First-principles data

Crystal, Space group, System, Functional, Remark, Isotopic shift Δν in the harmonic approximation (¹⁰B relative to ¹¹B at the B atom of the defect) [cm^-1]
wurtzite GaN, P63mc, "B on Ga's site next to Ca on Ga's site, charge 0, Cs symmetry, local vibrational mode: the 8th highest of 9, in a phonon gap", r²SCAN, "its lab check passed, but had no case like this", 3.9